Calculated properties

* Y2ScAlN4 (P2/m), neutral Al vacancy, 32-atom cell, from the pure elements: GGA-PBE defect formation energy 7.0 eV
* monoclinic GeSi3 (C2, no. 5): GFN1-xTB (tight binding) alloy formation energy referenced to the P43212 phases of germanium and silicon -61.57 meV atom⁻¹
* cubic AlGaNb6 (Pm-3, no. 200): r²SCAN cell parameter a 5.168 Å, crystal density 7.870 g/cm3, mean nearest-neighbour (NN) spacing 2.634 Å, Ga–neighbour distance averaged over the 12 closest atoms 2.897 Å
* Ga4AlPAs4 (Imm2), (100) surface, 4.0 Å film: r²SCAN (remark: doubtful: the k-points may have missed a band edge, or a crossing of bands) electron affinity 3.6 eV
* hexagonal CRe2 (P63/mmc, no. 194), (10-10) facet, 7.4 Å film: GGA-PBEsol work function φ 4.8 eV
* Hf3GeO8 (P-43m), Zr substituting for Hf, 1 in 6: SevenNet-0 (machine-learned potential) substitutional energy 0.6 eV
* triclinic BiSb5Te9 (P1, no. 1), V_Te⁰ (site 4 of 9), 30-atom cell, from the pure elements: r²SCAN+rVV10 (remark: doubtful: it includes the strain energy of another functional's geometry) defect formation energy 1.5 eV
* tetragonal O4SiSn (P-421m, no. 113): PBE0@PBE theoretical largest gap near EF 4.750 eV, theoretical energy of the lowest unoccupied state relative to the highest occupied state 4.750 eV